A surface Mo atom (bonded to 2 O and 9 Mo, and to N of the adsorbate; 1.1 Å below the adsorbate-free surface's top heavy atom) beside adsorbed atomic N on Mo(110), with half a layer of O in threefold hollows (2×1) (coverage 0.89 per nm²) was studied in r²SCAN+rVV10, where its min. Mo-O bond distance equals 1.99 Å, its max. Mo-O bond distance equals 2.07 Å, its smallest bond length d(Mo–Mo) equals 2.63 Å, its longest Mo-Mo bond distance equals 3.17 Å and its length of the Mo-N bond to the adsorbed species equals 2.02 Å.